Calculated properties

According to WC, Sr3In4Ge2(010) surface (C2/m) (film 9.2 angstroms in thickness) (remark: doubtful: it includes the strain energy of another functional's geometry) has a surface energy per unit area of 0.8 J/m². According to r²SCAN+rVV10, a Cs dopant on a Ba site (Cs(Ba)) (8-fold site) in Ba4IrO6 (R-3c) (sublattice concentration 1/16) (remark: doubtful: it includes the strain energy of another functional's geometry) has a substitutional energy of 2.9 eV. At the LDA level, a neutral missing Au atom (V(Au)) (14-fold site) in CaAu6Ge2 (P4/mmm) (periodic cell with 36 atoms) shows a DOS within ~0.4 eV of EF of 0.325 states/eV per atom. According to HSE06, neutral interstitial Cu (Cu(i)) in Ba3Hf2MnO9 (P-3m1) (periodic cell with 30 atoms) has a theoretical occupied-unoccupied gap of 1.970 eV, a total spin moment ms of the cell of 7 μB and a maximum local spin moment of 3.459 μB. At the HSE06 level, La4Bi2AsN2(010) surface (C2/m) (film 8.3 angstroms in thickness) shows an electron affinity (EA) of 2.6 eV. According to r²SCAN, FePtO3 (Cmmm) has a maximum local spin moment of 3.752 μB. According to HISS, TiWNi2Si2(010) surface (P21/m) (film 5.4 angstroms in thickness) has a theoretical band gap of 0.0 eV. According to vdW-DF2, a Ge dopant on an As site (Ge(As)) in BaCu6As2 (P4/mmm) (sublattice concentration 1/8) has a DOS within ~0.4 eV of EF of 0.300 states/eV per atom.